Calculated properties

Compound & Space group & Method & Result \\
\hline
SrPd$_7$Sb$_2$P$_2$ & C2/m & r2SCAN & P 3p PDOS per atom integrated over occupied states 3.8; occupied P 3p band centre relative to E$_F$ -4.31 eV \\
Ba$_2$Ag$_6$AuZn & C2/m & r2SCAN & Ba 5p PDOS per atom integrated over occupied states 6.0; occupied Ba 5p band centre relative to E$_F$ -14.33 eV; Ag 4d PDOS per atom integrated over occupied states 9.9; occupied Ag 4d band centre relative to E$_F$ -4.99 eV; Au 5d PDOS per atom integrated over occupied states 9.8; occupied Au 5d band centre relative to E$_F$ -4.40 eV \\